Calculated properties

At the SevenNet-l3i5 (machine-learned potential) level, a neutral Al-on-Zn antisite in ZnAl2O4 spinel [Fd-3m] (28-atom cell, from the pure elements) shows an E_f of -0.50 eV.
At the PBE level, the TaWN2(100) surface [Imm2, #44] (4.4-Å-thick slab) shows an electronic density of states near the Fermi level (within about 0.2 eV) of 0.891 states/eV per atom.
At the PBE+D3(BJ) level, Cl_S (site 1 of 6) in Mo3ReS6Se2 [Cm, #8] (8.33% Cl doping) shows an electronic density of states near the Fermi level (within about 0.4 eV) of 0.178 states/eV per atom.
According to EAM (force field), PdAg2 [Immm, #71] has an average volume per atom of 16.1 A^3/atom.
At the PBEsol level, CsK3 [Fm-3m, #225] shows an average volume per atom of 79.1 A^3/atom.
According to PBEsol, the Te2Se(100) surface [C2, #5] (14.4-Å-thick slab) has an EA of 4.21 eV.
As measured, Y2O3 (cubic, Ia-3) has a mean surface energy of 1.66 J/m² (surface enthalpy). According to MACE-MPA-0 (machine-learned potential), the Y2O3(001) surface [P-42_1c, #114] (8.8-Å-thick slab) has a specific surface energy of 1.28 J/m2.
According to PET-MAD-S 1.6 (machine-learned potential), a neutral Si vacancy (10-fold site) in Ta5Si3 [Fmmm] (32-atom cell, Si-rich) has an E_f of 3.85 eV.